Computed values

Compound & System & Functional & Remark & Result \\
\hline
Sn–O bond-breaking reaction of HCl with the Sn(CH3)(OH)2-OSn(OH)2CH3 cluster (Sn-oxo photoresist model) in water & pathway with the new ligand coordinating to the metal first, 3 additional explicit waters, preformed etchant complex at 1 mol/L & PBE0-D3(BJ)/SMD//B3LYP-D4 & this method missed its lab check; includes the metal's uptake of water; the metal may hold too few waters; forms with a further bridge, which can be much lower, were left out & free energy of the pre-reaction complex with respect to the isolated reactants at 25 °C -31.8 kJ/mol; ΔG‡(TS1) vs. separated reactants (Sn–Cl formation + H transfer, 25 °C) -8.6 kJ/mol; intermediate free energy referenced to the free reactants (bond not yet broken, entering group other than water bonded to the metal, 25 °C) -59.2 kJ/mol; G(product complex) − G(separated reactants) at 25 °C -44.9 kJ/mol \\
Si-Ge bond breaking by HF2⁻(aq) in SiGe modeled as a Si(GeH3)(OH)2-GeH3 cluster & 3 additional explicit H₂O, etchant at 1 mol L⁻¹, associative reaction path & ωB97M-V/C-PCM//B3LYP-D4 & this method missed its lab check & free energy of the pre-reaction complex with respect to the isolated reactants at 25 °C 12.8 kJ/mol; activation free energy from the separated reactants to the first transition state (Si–F bond formation) at 25 °C 50.4 kJ/mol; ΔG of the first intermediate (adduct) vs. separated reactants at 25 °C 26.6 kJ/mol; ΔG of TS2 vs. separated reactants (Si–Ge cleavage, 25 °C) 31.9 kJ/mol; free energy of intermediate 2, with the bond cleaved and a new group on the centre, relative to the isolated reactants at 25 °C 11.7 kJ/mol; Gibbs free energy of TS3 (H transfer) relative to the separated reactants at 25 °C 31.8 kJ/mol \\
attack of F⁻(aq) that cleaves the Hf–O linkage in Hf(OH)3–OSi(OH)3 (a molecular model of hafnium silicate) & plus 3 explicit H2O, etchant conc. 1 M, route beginning with attachment of the incoming group to the metal & LC-ωPBE-D3(BJ)/SMD//B3LYP-D4 & this method missed its lab check; includes the metal's uptake of water; the metal may hold too few waters; forms with a further bridge, which can be much lower, were left out & free energy of the pre-reaction complex with respect to the isolated reactants at 25 °C -15.2 kJ/mol; activation free energy from the separated reactants to the first transition state (Hf–F bond formation) at 25 °C 10.6 kJ/mol; Gibbs energy change at 25 °C from the separated reactants to the first intermediate (bond uncleaved, metal bearing a new group other than water) -62.6 kJ/mol; relative Gibbs energy of TS2 (2 H transfers, 25 °C, separated reactants = 0) -32.8 kJ/mol; Gibbs energy of the 2nd intermediate with respect to the infinitely separated reactants at 25 °C (bond retained, new group other than water coordinated to the metal) -38.0 kJ/mol; ΔG‡ for Hf-O bond cleavage via TS3 measured from the separated reactants at 25 °C -12.3 kJ/mol \\
Si-O bond breaking by HF(aq) in SiO2 modeled as a SiF3-OSiF3 cluster & 3 additional explicit H₂O, etchant at 1 mol L⁻¹, associative reaction path & r2SCAN-D4/SMD//B3LYP-D4 & this method missed its lab check & free energy of the pre-reaction complex with respect to the isolated reactants at 25 °C 18.7 kJ/mol; ΔG(separated reactants → TS1) for Si-F formation with 2 H transfers at 25 °C 17.8 kJ/mol; ΔG of the first intermediate (adduct) vs. separated reactants at 25 °C -19.7 kJ/mol; ΔG_TS2 relative to the free reactants (Si-O bond forming, T = 25 °C) -6.8 kJ/mol; relative Gibbs energy of the adduct INT2 (25 °C, separated reactants as zero) -6.7 kJ/mol; G(product complex) − G(separated reactants) at 25 °C -5.3 kJ/mol \\
the aqueous cleavage of the Ga-O bond of Ga(OH)2(H2O)-OIn(OH)2(H2O) (a cluster model of an oxide of In, Ga, Zn or Sn, such as IGZO or ITO) by H2O2 (keeping its O-O bond) & 3 further explicit waters, etchant at 1 mol/L, a path on which the metal first binds the new group & LC-ωPBE-D3(BJ)/SMD//B3LYP-D4 & this method missed its lab check; includes the metal's uptake of water; the metal may hold too few waters; forms with a further bridge, which can be much lower, were left out & free energy of the pre-reaction complex with respect to the isolated reactants at 25 °C -31.5 kJ/mol; ΔG‡(TS1) vs. separated reactants (Ga–O formation + H transfer, 25 °C) -5.0 kJ/mol; intermediate free energy referenced to the free reactants (bond not yet broken, entering group other than water bonded to the metal, 25 °C) -21.6 kJ/mol; ΔG of TS2 vs. separated reactants (Ga–O cleavage, 25 °C) 12.4 kJ/mol; G(product complex) − G(separated reactants) at 25 °C -14.2 kJ/mol \\
the aqueous cleavage of the Ga-P bond of Ga(OH)2(H2O)-PH2 (a cluster model of GaP) by water & 6 further explicit waters, in pure water, hydrolysis & LC-ωPBE-D3(BJ)/SMD//B3LYP-D4 & this method missed its lab check; includes the metal's uptake of water; the metal may hold too few waters & free energy of the pre-reaction complex with respect to the isolated reactants at 25 °C -9.9 kJ/mol; Gibbs energy of the first transition state relative to the separated reactants (2 H transfers, 25 °C) 41.3 kJ/mol; Gibbs free energy of the intermediate (bond intact, no new ligand other than water on the metal) relative to the separated reactants at 25 °C 8.3 kJ/mol; G(product complex) − G(separated reactants) at 25 °C -19.4 kJ/mol \\
aqueous cleavage of the B-O bond of B(OH)2-OPO(OH)2 (a cluster model of borophosphosilicate glass) by F⁻ & 3 additional explicit H₂O, etchant at 1 mol L⁻¹, associative reaction path & ωB97M-V/C-PCM//B3LYP-D4 & this method missed its lab check & free energy of the pre-reaction complex with respect to the isolated reactants at 25 °C -36.3 kJ/mol; ΔG‡(TS1) vs. separated reactants (B–F formation + H transfer, 25 °C) -8.5 kJ/mol; relative Gibbs energy of the intermediate adduct (25 °C, separated reactants taken as zero) -47.7 kJ/mol; ΔG of TS2 vs. separated reactants (B–O cleavage, 25 °C) -11.8 kJ/mol; G(product complex) − G(separated reactants) at 25 °C -48.3 kJ/mol \\
the aqueous cleavage of the Si-O bond of Si(OSiH3)2(CH3)-OSiH3 (a cluster model of a low-k organosilicate) by water (helped by ethylenediamine) & 3 further explicit waters, etchant at 1 mol/L, associative path & ωB97M-V/SMD//B3LYP-D4 & this method missed its lab check & free energy of the pre-reaction complex with respect to the isolated reactants at 25 °C 28.2 kJ/mol; ΔG‡(TS1) vs. separated reactants (Si–O formation + H transfer, 25 °C) 62.8 kJ/mol; relative Gibbs energy of the intermediate adduct (25 °C, separated reactants taken as zero) 41.0 kJ/mol; ΔG of TS2 vs. separated reactants (Si–O cleavage, 25 °C) 53.0 kJ/mol; G(product complex) − G(separated reactants) at 25 °C 18.0 kJ/mol \\
the aqueous cleavage of the In-O bond of [In(OH)3-OSi(OH)3]⁻ (a cluster model of a silicate of In) by H2O2 (keeping its O-O bond) & 3 further explicit waters, etchant at 1 mol/L, a path on which the metal first binds the new group & ωB97M-V/C-PCM//B3LYP-D4 & this method missed its lab check; includes the metal's uptake of water; the metal may hold too few waters; forms with a further bridge, which can be much lower, were left out & free energy of the pre-reaction complex with respect to the isolated reactants at 25 °C -11.7 kJ/mol; activation free energy from the separated reactants to the first transition state (In–O bond formation) at 25 °C -8.3 kJ/mol; Gibbs energy change at 25 °C from the separated reactants to the first intermediate (bond uncleaved, metal bearing a new group other than water) -14.6 kJ/mol; relative Gibbs energy of TS2 (2 H transfers, 25 °C, separated reactants = 0) 20.9 kJ/mol; Gibbs energy of the 2nd intermediate with respect to the infinitely separated reactants at 25 °C (bond retained, new group other than water coordinated to the metal) 9.9 kJ/mol; ΔG‡ for In-O bond cleavage via TS3 measured from the separated reactants at 25 °C 22.9 kJ/mol \\
aqueous oxidation of the Si-Si bond of Si(SiH3)F2-SiH3 (a cluster model of silicon) by peracetic acid with HF & 3 extra waters included explicitly, relative to the preassociated etchant at 1 M, multistep oxidation path & LC-ωPBE-D3(BJ)/SMD//B3LYP-D4 & this method missed its lab check & free energy of the pre-reaction complex with respect to the isolated reactants at 25 °C 19.3 kJ/mol; ΔG‡(TS1) vs. separated reactants (Si–O formation + H transfer, 25 °C) 34.4 kJ/mol; relative Gibbs energy of the intermediate adduct (25 °C, separated reactants taken as zero) 35.7 kJ/mol; G_rel of TS2 (Si–O formation + Si–Si scission + O–O scission + H transfer, 25 °C, zero at isolated reactants) 71.5 kJ/mol; G(product complex) − G(separated reactants) at 25 °C -531.4 kJ/mol \\
Si-O bond-breaking reaction between the SiON model cluster Si(NH2)3-OSiH3 and water in aqueous solution & pure water, 3 explicit water molecules added, via the associative pathway & DLPNO-CCSD(T)/CBS//B3LYP-D4 plus ωB97M-V/SMD solvation & this method missed its lab check & free energy of the pre-reaction complex with respect to the isolated reactants at 25 °C 14.8 kJ/mol; ΔG‡(TS1) vs. separated reactants (Si–O formation + H transfer, 25 °C) 79.8 kJ/mol; ΔG of the first intermediate (adduct) vs. separated reactants at 25 °C 78.9 kJ/mol; relative Gibbs energy of the adduct INT2 (25 °C, separated reactants as zero) -6.2 kJ/mol; Gibbs free energy of TS3 (H transfer) relative to the separated reactants at 25 °C 21.2 kJ/mol; Gibbs free energy change for forming the third intermediate (adduct) from the isolated reactants at 25 °C 1.9 kJ/mol \\
breaking of the Si-N bond by OH⁻(aq) in SiN_x modeled as the cluster Si(NH2)(OH)2-NH2 & 3 additional explicit H₂O, etchant at 1 mol L⁻¹, associative reaction path & PBE0-D3(BJ)/SMD//B3LYP-D4 & this method missed its lab check & free energy of the pre-reaction complex with respect to the isolated reactants at 25 °C -2.7 kJ/mol; ΔG‡(TS1) vs. separated reactants (Si–O formation + H transfer, 25 °C) 51.4 kJ/mol; ΔG of the first intermediate (adduct) vs. separated reactants at 25 °C 25.7 kJ/mol; free energy of the hydrogen-transfer transition state TS2 with respect to the isolated reactants at 25 °C 33.8 kJ/mol; relative Gibbs energy of the adduct INT2 (25 °C, separated reactants as zero) 12.7 kJ/mol; Gibbs free energy of TS3 (H transfer) relative to the separated reactants at 25 °C 18.6 kJ/mol \\
aqueous cleavage of the Si-O bond of C6H18O3Si3 (SMILES C[Si]1(C)O[Si](C)(C)[O:2][Si:1](C)(C)O1, between its mapped atoms) by acid hydrolysis with H3O⁺ & 3 additional explicit H₂O, etchant at 1 mol L⁻¹, associative reaction path & r2SCAN-D4/SMD//B3LYP-D4 & this method missed its lab check; probably too high, as the hydronium must stay beside the bond & free energy of the pre-reaction complex with respect to the isolated reactants at 25 °C 28.9 kJ/mol; ΔG‡(TS1) vs. separated reactants (Si–O formation + H transfer, 25 °C) 96.4 kJ/mol; ΔG of the first intermediate (adduct) vs. separated reactants at 25 °C 89.7 kJ/mol; relative Gibbs energy of the adduct INT2 (25 °C, separated reactants as zero) 88.0 kJ/mol; Gibbs free energy of TS2 (Si–O bond cleavage with H transfer) relative to the separated reactants at 25 °C 90.3 kJ/mol; G(product complex) − G(separated reactants) at 25 °C 38.8 kJ/mol \\
Si(NHSiH3)2F-NHSiH3 + N(CH3)4⁺/OH⁻ reaction in water (Si–N cleavage, silicon nitride cluster model) & associative route in 1 M pre-associated etchant with 3 extra explicit solvent waters & PBE0-D3(BJ)/SMD//B3LYP-D4 & this method missed its lab check & free energy of the pre-reaction complex with respect to the isolated reactants at 25 °C 17.9 kJ/mol; activation free energy from the separated reactants to the first transition state (Si–O bond formation) at 25 °C 37.9 kJ/mol; ΔG of the first intermediate (adduct) vs. separated reactants at 25 °C -11.7 kJ/mol; relative Gibbs energy of the adduct INT2 (25 °C, separated reactants as zero) 16.1 kJ/mol; Gibbs free energy of TS3 (Si-N bond cleavage and H transfer) relative to the separated reactants at 25 °C 18.9 kJ/mol; G(product complex) − G(separated reactants) at 25 °C -34.5 kJ/mol \\
aqueous-phase Si–N bond cleavage by H2O in the silicon nitride model cluster SiH(OH)2-NHSiH3 & in neat water with 3 additional explicit waters, direct route without adduct formation & ωB97M-V/C-PCM//B3LYP-D4 & this method missed its lab check & free energy of the pre-reaction complex with respect to the isolated reactants at 25 °C 15.0 kJ/mol; free-energy barrier from the separated reactants at 25 °C for forming Si–O and breaking Si–N with 3 H transfers 89.9 kJ/mol; G(product complex) − G(separated reactants) at 25 °C -17.8 kJ/mol \\
cleavage by aqueous H3PO4 of the Si-O bond of the Si(OH)2-O unit in cyclic Si(OH)2O(SiH2O) (a model cluster for strained SiO2) & 3 additional explicit H₂O, etchant at 1 mol L⁻¹, associative reaction path & ωB97M-V/SMD//B3LYP-D4 & this method missed its lab check & free energy of the pre-reaction complex with respect to the isolated reactants at 25 °C 18.5 kJ/mol; activation free energy from the separated reactants to the first transition state (Si–O bond formation) at 25 °C 23.8 kJ/mol; ΔG of the first intermediate (adduct) vs. separated reactants at 25 °C -1.4 kJ/mol; relative Gibbs energy of the adduct INT2 (25 °C, separated reactants as zero) 15.7 kJ/mol; G_rel of TS3 (breaking Si···O bond, 2 H transfers, zero at separated reactants, 25 °C) 24.1 kJ/mol; G(product complex) − G(separated reactants) at 25 °C -83.7 kJ/mol \\
Si–O bond cleavage by HF in the low-k organosilicate cluster model Si(OSiH3)(CH3)2-OSiH3 in aqueous solution & 3 additional explicit H₂O, etchant at 1 mol L⁻¹, associative reaction path & r2SCAN-D4/SMD//B3LYP-D4 & this method missed its lab check & free energy of the pre-reaction complex with respect to the isolated reactants at 25 °C 30.0 kJ/mol; ΔG(separated reactants → TS1) for Si-F formation with 2 H transfers at 25 °C 79.7 kJ/mol; relative Gibbs energy of the intermediate adduct (25 °C, separated reactants taken as zero) 76.6 kJ/mol; ΔG_TS2 (Si-O breaking + 2 H transfers, T = 25 °C, relative to the free reactants) 82.1 kJ/mol; G(product complex) − G(separated reactants) at 25 °C 21.4 kJ/mol \\
aqueous-phase reaction of H2O with Si(SiH3)2(OH)-SiH3 (Si cluster model) that breaks the Si-Si bond & no further explicit waters, etchant at 1 mol/L, direct path with no adduct & ωB97M-V/C-PCM//B3LYP-D4 & this method missed its lab check; a structure keeps a stray imaginary mode & free energy of the pre-reaction complex with respect to the isolated reactants at 25 °C 7.2 kJ/mol \\
the aqueous cleavage of the Si-B bond of Si(OH)3-BH3⁻ (a cluster model of boron-doped silicon) by HF2⁻ & 3 further explicit waters, etchant at 1 mol/L, direct path with no adduct & PBE0-D3(BJ)/SMD//B3LYP-D4 & this method missed its lab check; continuum solvation is poor at so high a charge & free energy of the pre-reaction complex with respect to the isolated reactants at 25 °C 18.7 kJ/mol; G(TS1) − G(separated reactants) for H transfer at 25 °C 96.6 kJ/mol; ΔG(INT) vs. separated reactants (bond intact, 25 °C) 39.0 kJ/mol; Gibbs energy of the second transition state relative to the separated reactants (Si-F forms and Si-B breaks, 25 °C) 83.1 kJ/mol; G(product complex) − G(separated reactants) at 25 °C -86.9 kJ/mol \\
the aqueous cleavage of the Si-N bond of Si(OH)3-NHSiH3 (a cluster model of silicon nitride) by NH3 & 3 further explicit waters, etchant at 1 mol/L, associative path & DLPNO-CCSD(T)/CBS//B3LYP-D4 plus ωB97M-V/SMD solvation & this method missed its lab check & free energy of the pre-reaction complex with respect to the isolated reactants at 25 °C 15.8 kJ/mol; ΔG‡(TS1) vs. separated reactants (Si–O formation + H transfer, 25 °C) 66.1 kJ/mol; ΔG of the first intermediate (adduct) vs. separated reactants at 25 °C 58.4 kJ/mol; free energy of the hydrogen-transfer transition state TS2 with respect to the isolated reactants at 25 °C 69.7 kJ/mol; relative Gibbs energy of the adduct INT2 (25 °C, separated reactants as zero) 36.3 kJ/mol; TS3 free energy referenced to the free reactants (Si-N bond making, 25 °C) 90.2 kJ/mol \\
aqueous etch step in which H2O, aided by ethylenediamine (en), breaks the Si-O bond of the SiO2 model cluster Si(OSiH3)2F-OSiH3 & 3 additional explicit H₂O, etchant at 1 mol L⁻¹, associative reaction path & r2SCAN-D4/SMD//B3LYP-D4 & this method missed its lab check & free energy of the pre-reaction complex with respect to the isolated reactants at 25 °C 34.2 kJ/mol; ΔG‡(TS1) vs. separated reactants (Si–O formation + H transfer, 25 °C) 41.3 kJ/mol; ΔG of the first intermediate (adduct) vs. separated reactants at 25 °C -11.0 kJ/mol; relative Gibbs energy of the adduct INT2 (25 °C, separated reactants as zero) 6.4 kJ/mol; ΔG‡ for Si-O bond cleavage via TS3 measured from the separated reactants at 25 °C 24.0 kJ/mol; G(product complex) − G(separated reactants) at 25 °C -2.1 kJ/mol \\
the aqueous cleavage of the Si-O bond of SiF3-OSi(OH)3 (a cluster model of SiO2) by HF with HCl & 3 further explicit waters, etchant at 1 mol/L, its parts already together, associative path & PBE0-D3(BJ)/SMD//B3LYP-D4 & this method missed its lab check & free energy of the pre-reaction complex with respect to the isolated reactants at 25 °C 9.4 kJ/mol; ΔG‡(TS1) vs. separated reactants (Si–F formation + H transfer, 25 °C) 28.4 kJ/mol; ΔG of the first intermediate (adduct) vs. separated reactants at 25 °C 10.5 kJ/mol; Gibbs free energy of TS2 (Si–O bond formation with H transfer) relative to the separated reactants at 25 °C 37.7 kJ/mol; relative Gibbs energy of the adduct INT2 (25 °C, separated reactants as zero) 36.9 kJ/mol; Gibbs free energy change for forming the third intermediate (adduct) from the isolated reactants at 25 °C 27.3 kJ/mol \\
breaking in water of the zirconium–oxygen bond of Zr(OH)3-OZr(OH)3, a cluster mimicking ZrO2, by NH2OH binding through its own oxygen & with 3 extra water molecules treated explicitly, 1 mol L⁻¹ etchant, direct pathway involving no adduct & ωB97M-V/C-PCM//B3LYP-D4 & this method missed its lab check; includes the metal's uptake of water; the metal may hold too few waters; forms with a further bridge, which can be much lower, were left out & free energy of the pre-reaction complex with respect to the isolated reactants at 25 °C -126.4 kJ/mol; Gibbs energy of the transition state relative to the separated reactants (Zr-O forms and Zr-O breaks, 25 °C) -57.9 kJ/mol; G(product complex) − G(separated reactants) at 25 °C -67.1 kJ/mol \\
NH3-assisted Si-Ge hydrolysis step in aqueous etching of SiGe (modeled by the Si(GeH3)(OH)2-GeH3 cluster) & 3 additional explicit H₂O, etchant at 1 mol L⁻¹, associative reaction path & LC-ωPBE-D3(BJ)/SMD//B3LYP-D4 & this method missed its lab check & free energy of the pre-reaction complex with respect to the isolated reactants at 25 °C 10.1 kJ/mol; ΔG of the first intermediate (adduct) vs. separated reactants at 25 °C 58.4 kJ/mol; free energy of intermediate 2, with the bond cleaved and a new group on the centre, relative to the isolated reactants at 25 °C 14.5 kJ/mol; Gibbs free energy of TS3 (H transfer) relative to the separated reactants at 25 °C 25.1 kJ/mol; G(product complex) − G(separated reactants) at 25 °C -77.8 kJ/mol \\
HF-induced Zr–O bond scission in Zr(OH)3-OSi(OH)3 (a cluster representing zirconium silicate) in water & plus 3 explicit H2O, etchant conc. 1 M, route beginning with attachment of the incoming group to the metal & ωB97M-V/SMD//B3LYP-D4 & this method missed its lab check; includes the metal's uptake of water; the metal may hold too few waters; forms with a further bridge, which can be much lower, were left out & free energy of the pre-reaction complex with respect to the isolated reactants at 25 °C -49.3 kJ/mol; activation free energy from the separated reactants to the first transition state (Zr–F bond formation) at 25 °C -13.6 kJ/mol; Gibbs energy change at 25 °C from the separated reactants to the first intermediate (bond uncleaved, metal bearing a new group other than water) -83.3 kJ/mol; relative Gibbs energy of TS2 (2 H transfers, 25 °C, separated reactants = 0) -31.6 kJ/mol; Gibbs energy of the 2nd intermediate with respect to the infinitely separated reactants at 25 °C (bond retained, new group other than water coordinated to the metal) -42.8 kJ/mol; ΔG‡ for Zr-O bond cleavage via TS3 measured from the separated reactants at 25 °C -27.1 kJ/mol \\
the aqueous cleavage of the Al-O bond of AlF2(H2O)-OAl(OH)2(H2O) (a cluster model of Al2O3) by H2O2 (keeping its O-O bond) & 3 further explicit waters, etchant at 1 mol/L, a path on which the metal first binds the new group & r2SCAN-D4/SMD//B3LYP-D4 & this method missed its lab check; includes the metal's uptake of water; the metal may hold too few waters; forms with a further bridge, which can be much lower, were left out & free energy of the pre-reaction complex with respect to the isolated reactants at 25 °C -25.0 kJ/mol; activation free energy from the separated reactants to the first transition state (Al–O bond formation) at 25 °C -12.3 kJ/mol; Gibbs energy change at 25 °C from the separated reactants to the first intermediate (bond uncleaved, metal bearing a new group other than water) -19.6 kJ/mol; relative Gibbs energy of TS2 (2 H transfers, 25 °C, separated reactants = 0) -11.3 kJ/mol; Gibbs energy of the 2nd intermediate with respect to the infinitely separated reactants at 25 °C (bond retained, new group other than water coordinated to the metal) -8.6 kJ/mol; ΔG‡ for Al-O bond cleavage via TS3 measured from the separated reactants at 25 °C 24.7 kJ/mol \\
aqueous wet-etch step in which water breaks the Si-Br bond of the post-halogen-etch silicon model cluster SiH(SiH3)2-Br & pure water, 3 explicit water molecules added, via the associative pathway & ωB97M-V/SMD//B3LYP-D4 & this method missed its lab check & free energy of the pre-reaction complex with respect to the isolated reactants at 25 °C 18.0 kJ/mol; relative Gibbs energy of the intermediate adduct (25 °C, separated reactants taken as zero) 9.0 kJ/mol; Gibbs free energy of TS2 (Si–Br bond cleavage with H transfer) relative to the separated reactants at 25 °C 9.3 kJ/mol; G(product complex) − G(separated reactants) at 25 °C -4.8 kJ/mol \\
aqueous cleavage of the Si-O bond of Si(OH)3-OH by HF with acetic acid & associative route in 1 M pre-associated etchant with 3 extra explicit solvent waters & ωB97M-V/SMD//B3LYP-D4 & this method missed its lab check & free energy of the pre-reaction complex with respect to the isolated reactants at 25 °C 20.9 kJ/mol; activation free energy from the separated reactants to the first transition state (Si–F bond formation) at 25 °C 48.8 kJ/mol; ΔG of the first intermediate (adduct) vs. separated reactants at 25 °C 33.1 kJ/mol; relative Gibbs energy of the adduct INT2 (25 °C, separated reactants as zero) 15.3 kJ/mol; Gibbs free energy change for forming the third intermediate (adduct) from the isolated reactants at 25 °C 15.2 kJ/mol; ΔG‡ for Si-O bond cleavage via TS3 measured from the separated reactants at 25 °C 19.1 kJ/mol \\
the aqueous cleavage of the In-P bond of In(OH)2(H2O)-PH2 (a cluster model of InP) by acid hydrolysis with H3O⁺ & 3 further explicit waters, etchant at 1 mol/L, hydrolysis & r2SCAN-D4/SMD//B3LYP-D4 & this method missed its lab check; includes the metal's uptake of water; the metal may hold too few waters & free energy of the pre-reaction complex with respect to the isolated reactants at 25 °C -42.1 kJ/mol; G(TS1) − G(separated reactants) for H transfer at 25 °C 43.3 kJ/mol; Gibbs free energy of the intermediate (bond intact, no new ligand other than water on the metal) relative to the separated reactants at 25 °C -3.4 kJ/mol; ΔG of TS2 vs. separated reactants (In–P cleavage, 25 °C) 8.2 kJ/mol; G(product complex) − G(separated reactants) at 25 °C 2.0 kJ/mol \\
aqueous cleavage of the Zn-O bond of Zn(OH)(H2O)2-OZn(OH)(H2O)2 (a cluster model of an oxide of In, Ga, Zn or Sn, such as IGZO or ITO) by oxalic acid & plus 3 explicit H2O, etchant conc. 1 M, route beginning with attachment of the incoming group to the metal & r2SCAN-D4/SMD//B3LYP-D4 & this method missed its lab check; includes the metal's uptake of water; the metal may hold too few waters; forms with a further bridge, which can be much lower, were left out & free energy of the pre-reaction complex with respect to the isolated reactants at 25 °C -82.2 kJ/mol; activation free energy from the separated reactants to the first transition state (Zn–O bond formation) at 25 °C -69.6 kJ/mol; Gibbs energy change at 25 °C from the separated reactants to the first intermediate (bond uncleaved, metal bearing a new group other than water) -89.6 kJ/mol; ΔG_TS2 relative to the free reactants (Zn-O bond forming, T = 25 °C) -77.2 kJ/mol; Gibbs energy of the 2nd intermediate with respect to the infinitely separated reactants at 25 °C (bond retained, new group other than water coordinated to the metal) -103.4 kJ/mol; ΔG‡ for Zn-O bond cleavage via TS3 measured from the separated reactants at 25 °C -80.1 kJ/mol \\
Ge(GeH3)2(SiH3)-H + CH3CO3H reaction in water (Ge-H bond oxidation, SiGe cluster model) & 3 additional explicit water molecules, 1 M etchant, single-step oxidation & r2SCAN-D4/SMD//B3LYP-D4 & this method missed its lab check & free energy of the pre-reaction complex with respect to the isolated reactants at 25 °C 24.7 kJ/mol; Gibbs energy of activation Δ‡G at 25 °C referenced to the separated reactants (Ge–O and H–O bond making, Ge–H and O–O bond breaking) 60.9 kJ/mol; G(product complex) − G(separated reactants) at 25 °C -326.0 kJ/mol \\
Si(SiH3)3-F + OH⁻ (Si-F cleavage in water, cluster model of halogen-etched Si) & 1 further explicit water, etchant at 1 mol/L, associative path & LC-ωPBE-D3(BJ)/SMD//B3LYP-D4 & this method missed its lab check; with so few waters the separated reactants lie too high, so the etchant seems too reactive & free energy of the pre-reaction complex with respect to the isolated reactants at 25 °C 28.9 kJ/mol; relative Gibbs energy of the intermediate adduct (25 °C, separated reactants taken as zero) -38.5 kJ/mol; ΔG of TS2 vs. separated reactants (Si–F cleavage, 25 °C) -32.4 kJ/mol; G(product complex) − G(separated reactants) at 25 °C -54.8 kJ/mol \\